First-principles data

Calculations on substitutional Rb on the K site (site 1 of 2) in K<sub>3</sub>Ta<sub>2</sub>PbO<sub>9</sub> in P-3m1 (1 in 6) with HSE yield a density of states within about 0.4 eV of the Fermi level of 0.394 states/eV per atom.